rVV10 predicts that GeS3SbScSe2Sn (P3m1, #156) has a directionally averaged hole effective mass (harmonic mean) of 0.449 m_0 and a ScSnGeSbSe5–ScSnGeSbS5 mixing energy (P3m1 endmembers as reference) of -11.18 meV atom⁻¹. r2SCAN+D3(BJ) predicts that MoTe4Ti (Pmn2_1, #31) has a heat of formation of -0.4 eV atom⁻¹. PW91 gives ordered GeSe1.5S0.5 (C2, #5) an effective mass of electrons of 0.55 m_0. DFT-PBEsol gives a substitutional Ag impurity at the Li site (Ag_Li) in HfLi2O4V (P4/mmm, #123) (12.5% Ag doping) a cell length a of 4.276 Å, a c-axis lattice parameter of 4.107 Å, a mean dopant–neighbour distance over the 6 closest atoms of 2.302 Å and a ΔV/V (per-atom volumes) of 2.689 %.